Simulation summary

bare Si(001)-2×1, band of the Ge-Si stretch of SiH bonded to two Cl and Ge (mixed with the motion of the slab's own bonds; one mode per cell) at the reacting site after the step SiH2Cl2(g) → SiHCl2* + H* (at the two atoms of one dimer (bare Si and bare Ge)), 2.4 nm² surface cell / DFT (PBEsol) (remark: the product may have lower forms) / harmonic wavenumber 348 cm-1
α-quartz silica, complex formed by N incorporated on the O sublattice and Hf incorporated on the Si sublattice (NO–HfSi), charge +2, C1 symmetry, local vibrational mode: the only one, mainly a stretch of O-N / HSE06 at r²SCAN's lattice (remark: its lab check passed, but had no case like this; may lie within the host's longitudinal optical band) / harmonic wavenumber 1389 cm-1